Calculated properties

Task: estimate the r2SCAN meta-GGA result for Tb2MgGe2 in #127.
Answer: hyperbolic bandwidth 0.00 eV, chroma C* 2, L* 75, color coordinate a* -1, CIELAB yellow-blue coordinate b* 1 and smallest eigenvalue of the plasma frequency tensor 2.34 eV

Task: estimate the the bands' velocities (r2SCAN, with PBEsol's spin-orbit correction) result for Hf3Se2 in #139.
Answer: r²SCAN intraband plasma frequency with spin-orbit coupling correction, if any 3.51 eV

Q: What does DD-RSH-CAM with spin-orbit coupling give for AgMgGaSe3 in #8?
A: The calculated energy gap is 1.82 eV.

Q: What does G0W0 with spin-orbit coupling give for CaMg2Bi2 in P-3m1?
A: The calculated energy gap is 0.96 eV.

Q: What does Boltzmann equation in the hybrid HSE06 give for delafossite CuRhO2 (temperature: 300)?
A: The mean phonon thermal conductivity at 300 K from Boltzmann transport with the HSE06 hybrid functional is 109.32 W m-1 K-1, the lattice thermal conductivity along the least conductive direction at 300 K (BTE, HSE06) is 99.69 W m-1 K-1, the κph anisotropy ratio (max/min, 300 K, HSE06-BTE) is 1.14, the average phonon linewidth-to-frequency ratio at 300 K from the Boltzmann transport equation with HSE06 is 0.34 % and the relative weight of the Wigner coherence term in κ_lat at 300 K (BTE with the HSE06 hybrid functional) is 0.07 %.

Task: estimate the r2SCAN meta-GGA result for NaMgScMoO6 in P21.
Answer: E_form -2.74 eV atom⁻¹

Task: estimate the r2SCAN meta-GGA result for Nb4AlC3 in #194.
Answer: average interband ε2 from 800 to 2500 nm 19.6, average 700–1350 nm optical absorption per particle volume for a small spherical nanoparticle in water 2.5 μm² per μm³ and average 400–700 nm optical absorption per particle volume for a small spherical nanoparticle in water 9.5 μm² per μm³

Task: estimate the r2SCAN meta-GGA result for Ni3Si in Pm-3m.
Answer: crystal density 8.13 g/cc, energy above the convex hull of competing phases -16 meV atom⁻¹ and electronic density of states at the Fermi level N(EF) 0.51 per eV per atom
Experimentally, Ni3Si (Pm-3m) has a density of 7.87 g/cm³ (cubic, calculated from X-ray lattice constants).

Task: estimate the r2SCAN meta-GGA result for a (102)-oriented surface of CaAgGa6 in #123.
Answer: workfunction 4.30 eV

Task: estimate the r2SCAN, for the best-conducting or the mean polarisation result for Ba2Nb5O9 in #123 (remark: above a zero of ε1 at 0.91 eV that is too damped to count).
Answer: ħω_p of the lowest plasmon (most conductive polarisation or polarisation average) 13.37 eV

Q: What does r2SCAN+rVV10 give for AlGe2Bi in #122?
A: The Δω = ω(compressed) − ω0 of the highest Raman-active mode at 1% linear compression is 15.9 1/cm.

Task: estimate the a fit to the RPA's screening (on r2SCAN's bands) result for wurtzite ZnSe in #186.
Answer: reciprocal screening length 1.23 Å⁻¹

Q: What does HSE06 hybrid DFT give for NdSiBO5 in P31 (remark: 4f moments left out)?
A: The magnetization M is 0.00 μB per atom.

Task: estimate the r2SCAN meta-GGA result for a (210)-oriented surface of A15 V3Co (without spin polarization).
Answer: workfunction 4.25 eV

Task: estimate the r2SCAN meta-GGA result for κ-Ga2O3 in Pna21.
Answer: crystal density 6.13 g/cc, energy above the convex hull of competing phases 16 meV atom⁻¹ and E_coh per atom 4.91 eV atom⁻¹
As measured, Ga2O3 (alpha, R-3c) has a density of 6.44 g/cm³. As measured, Ga2O3 (β, monoclinic, C2/m) has a cohesive energy of 4.9031 eV per atom (0 K).

Q: What does Boltzmann equation in r2SCAN, with Sc's mass set to 167.3 give for RbScO2 in P63/mmc (temperature: 300, mass of: Sc, mass: 167.3)?
A: The relative coherence contribution to the lattice thermal conductivity at 300 K (BTE, r2SCAN, one element's mass changed) is 2.00 %, the four-phonon scattering fraction for heat-carrying modes at 300 K from the Boltzmann transport equation with r2SCAN and an altered atomic mass for one element is 12.0 %, the phonon mean free path at 50% cumulative lattice thermal conductivity at 300 K (BTE, r2SCAN, one element's mass changed) is 20.2 nm, the κph,a (300 K, r2SCAN BTE, modified mass for one atomic species) is 11.18 W m-1 K-1, the κl,b (300 K, BTE, r2SCAN, mass substitution on one element) is 11.18 W m-1 K-1 and the κL along c at 300 K (r2SCAN BTE, mass of one atomic species changed) is 5.97 W m-1 K-1.